Simulation summary

Crystal, System, Method, Remark, E_ads before reaction (negative = bound) [eV], Reaction energy from separated reactants to separated products [eV], "Reaction energy ΔE, separated reactants → separated products, at the most favorable site found [eV]", "pre-desorption reaction energy, from separated reactants to adsorbed products [eV]", E_des of the gaseous product [eV]
α-cristobalite SiO2(101) with 4.9 single silanols per nm², "reaction O-Fe(iPr-amd)* + H2S → O-Fe(SH)* + HiPr-amd (co-reactant's ligand exchange; following O-H* + Fe(iPr-amd)2 → O-Fe(iPr-amd)* + HiPr-amd; the grafted Fe is bonded to one O and one OH of the surface; iPr-amd = N,N'-diisopropylacetamidinato), 1.63 nm² cell", HSE06-D3(BJ)//r2SCAN+rVV10, not checked against measurements, -0.63, 0.29, 0.15, -1.63, 1.91